{"compound": "a-InGaZnO4 cooled at a rate of 3 × 10¹² K/s", "system": "O atom (bonded to 1 In and 2 Ga; 2.76 Å from the defect) at an O vacancy holding one H (charge -1; as H on metal; the missing O was bonded to 3 In; nearest metals In at 1.6 Å, In at 2.1 Å, In at 2.2 Å, Ga at 2.9 Å and Ga at 3.5 Å)", "method": "r2SCAN", "remark": "not checked against measurements; a learned potential made the glass; metals trap two of the electrons, and in HSE06 such forms are almost never as stable as charge +1; without the cell's charged background, about 0.2 eV higher per unit of positive charge; with the core hole its sign may differ", "initial-state O 1s binding-energy shift (relative to its element's mean in the defect-free film) [eV]": -0.32, "initial-state O 1s binding-energy shift (relative to the same atom without the defect) [eV]": -0.12}
{"compound": "5-atom tungsten cluster on the α-cristobalite SiO2(101) surface functionalized with 4.9 Si-CH3 groups/nm²", "system": "minimum-energy configuration found, non-reacted with the surface", "method": "r2SCAN+rVV10", "remark": "this method missed its lab check", "energy per atom relative to the bulk metal [eV]": 4.19, "binding energy per atom against free atoms (positive if bound) [eV]": 4.16}